Calculated properties

monolayer NbOCl₂ in the NbOI₂ structure, uniform polarization reversal at fixed lattice | GGA-PBEsol (remark: not checked against measurements) | switching barrier: 19.62 meV per 8-atom cell
[GeF(OH)₃(H₂O)] (solvent: water), trigonal bipyramidal, singlet | B3LYP-D4/C-PCM with no outer waters | Ge–F bond length: 1.814 angstrom | bond distance between germanium and the hydroxyl oxygen: 1.784 angstrom | Ge–OH2 bond length: 2.150 angstrom
wurtzite AlN with In on 8.33% of the cation sites, with the dopants filling adjacent basal planes in turn, stress-free, Al44In4N48 cell, uniform polarization reversal through the layered hexagonal structure | HSE06 on r²SCAN+rVV10 geometries (remark: not checked against measurements) | ferroelectric switching barrier: 271.8 meV per formula unit
LaNiP [P6₃/mmc], r2SCAN structure | r²SCAN + SOC | ballistic-limit conductance per cross-sectional area, current crossing the (0001) plane: 0.127 ×10¹⁵ S/m² | ballistic-limit conductance per cross-sectional area, current crossing the (10-10) plane: 0.331 ×10¹⁵ S/m² | ballistic-limit conductance per cross-sectional area, current crossing the (11-20) plane: 0.330 ×10¹⁵ S/m² | ballistic-limit conductance per cross-sectional area, current crossing the (10-11) plane: 0.325 ×10¹⁵ S/m²
amorphous In-Ga oxide (In:Ga = 1:1), Ga atom (bonded to 4 O; to 5 O without the defect; 2.72 Å from the defect) at an O vacancy (charge 0; the missing O was bonded to 1 In and 3 Ga; nearest metals In at 1.5 Å, Ga at 1.6 Å, Ga at 2.7 Å, Ga at 2.7 Å and Ga at 3.1 Å) | r²SCAN (remark: such values missed their lab check; a learned potential made the glass; includes a lasting rearrangement of the glass; the sign means little, as η is near 1) | ⁷¹Ga QCC (C_Q): 15.2 MHz | η_Q: 0.98
(111) surface of iridium with 25% of its fcc hollows occupied by oxygen in a 2×2 superstructure, Pt atom (bonded to 8 C) of intact adsorbed Pt(MeCp)Me3, coverage 0.98 per nm² | PBEsol ΔSCF on r²SCAN+rVV10 geometries (remark: its lab check passed, but had no case like this; its calibration, in a metal, may not carry over; less sure for a transition metal in a compound) | binding energy E_b of the platinum 4f7/2 level with respect to the Fermi energy after calibration to one experimental line: 73.07 eV
O vacancy near the interface of SiO₂ on the ±c polar faces of 4H-SiC, 1.7 Å into the amorphous SiO2 from interface 2, the C face, (000-1), of 4H-SiC against SiO2, at a site bonded to 2 Si | HISS (remark: one site in one model; the same calculation in HSE06 missed its lab check) | E_t − E_v (+2/0), 4H-SiC: 1.11 eV | E_t − E_v (0/-1), 4H-SiC: 2.68 eV
AlN (wurtzite), Ga content 33.3% of cation sites, stress-free, one quasi-random Al32Ga16N48 cell | r²SCAN+rVV10 | cell volume normalized per cation site: 21.37 Å^3 | axial ratio: 1.615 | mean wurtzite u value: 0.3794